First-principles data

phosphosilicate glass with one P to eight Si (modelled as Si32P4O74), reaction P-O + HF → P-F + H-O of one molecule with one P-O bond, at one 1.57 Å bond picked as typical, with the attacked P bonded to 4 O, and the leaving O to 1 P and 1 Si at an angle of 132° to the bond
functional: PBE0-D3(BJ) on r²SCAN+rVV10 geometries
remark: not checked against measurements; the glass is a bond-switching model
E(pre-reaction complex) − E(empty glass) − E(free molecule): -0.21 eV